DFT results

formula  symmetry  system  theory  remark  result  observed
tetragonal Cr2SbO6  #136  -  PBE+U  -  largest spin moment on one atom 2.710 μB  -
trigonal InGa2AlSe4  #156  -  LDA  -  hole mass (harmonic mean over directions) 0.225 m_e  -
trigonal GeSn4C  #156  -  PBEsol  -  volume 26.0 Å³ per atom  -
Bi2Te2Se  -  freestanding sheet, biaxial in-plane strain ε = +1%  PBE+D3(BJ)  -  calculated smallest direct gap 1.193 eV  -
hexagonal W3ZrS4Se4  #187  +2.4% biaxial strain parallel to (0001)  rSCAN  -  calculated band gap 0.00 eV  -
cubic CdS  #216  +1.5% biaxial strain parallel to (110)  PBEsol  doubtful  static dielectric constant 10.2  unstrained CdS (hexagonal, P63mc): static permittivity = 10 (at 1 MHz)
orthorhombic Sc2B3As5  #42  at p = 0.5 GPa  rev-vdW-DF2  -  volume 15.8 Å³ per atom  -
tetragonal La2Ag4MgCd  #123  -  r2SCAN  -  density 7.471 g/cm³; mean distance to the nearest neighbour 3.119 Å; lattice constant a 5.102 Å; lattice constant c 7.223 Å; mean distance from the Cd site to its 8 nearest neighbours 3.139 Å  -